Simulation summary

Compound; Symmetry; System; Functional; Remark; Result
WVO4; Pmma; uniaxial strain ∥ [100]: -0.5%; DFT-PBE; -; "DOS near EF (about ±0.4 eV) 0.516 states/eV per atom; spin polarisation near the Fermi level 29.62 %; maximum local spin moment 1.393 μB; ΔE vs. the undeformed cell 0.075 meV/atom; uniaxial stress (tension positive) -0.166 GPa"
platinum diarsenide; P-3m1; initial space group P31m; PBE+D3(BJ); -; "DOS near EF (about ±0.4 eV) 0.447 states/eV per atom; energy difference ΔE vs. the pyrite-type (Pa-3) polymorph 333.0 meV/atom"
In2SbBi; P4mm; -; PBE+D3(BJ); doubtful; DOS near EF (about ±0.4 eV) 0.280 states/eV per atom
As8Te9; R-3m; -; r2SCAN+D3(BJ); -; DOS near EF (about ±0.4 eV) 0.158 states/eV per atom
MoGeSi; Pnma; (001)-plane biaxial strain: +2.4%; DFT-r2SCAN; -; DOS near EF (about ±0.4 eV) 0.098 states/eV per atom
Hf3Ni4; R-3; using the Ti3Ni4 cell parameters; DFT-PBE; -; DOS near EF (about ±0.4 eV) 0.595 states/eV per atom
Mo3ReS4Te4; Pm; at 1 GPa; r2SCAN+D3(BJ); -; DOS near EF (about ±0.4 eV) 0.308 states/eV per atom
LiMgC12; P6/mmm; -; DFT (LDA); -; DOS near EF (about ±0.4 eV) 0.168 states/eV per atom
Al8C5; R-3m; -; DFT-r2SCAN; -; DOS near EF (about ±0.4 eV) 0.203 states/eV per atom
WTaS4; P-3m1; -; DFT (LDA); doubtful; DOS near EF (about ±0.4 eV) 0.323 states/eV per atom
Sc3B5N8; Pmm2; using the Al3B5N8 cell parameters; DFT (LDA); -; DOS near EF (about ±0.4 eV) 0.115 states/eV per atom
Ti6C5; C2/m; using the Hf6C5 cell parameters; DFT-PBEsol; -; DOS near EF (about ±0.4 eV) 0.498 states/eV per atom
MoTiS4; P-3m1; -; SCAN; -; DOS near EF (about ±0.4 eV) 0.152 states/eV per atom
NbSiCSn; P3m1; -; rev-vdW-DF2; -; DOS near EF (about ±0.4 eV) 0.608 states/eV per atom
LiAg2Al; P4/mmm; P4/mmm order with 33% unlike pairs; DFT-r2SCAN; doubtful; "DOS near EF (about ±0.4 eV) 0.273 states/eV per atom; configurational energy (Fm-3m ordering taken as zero) 85.47 meV/atom"
V2WMoS8; Pmm2; (010)-plane biaxial strain: +0.75%; DFT (LDA); doubtful; DOS near EF (about ±0.4 eV) 0.448 states/eV per atom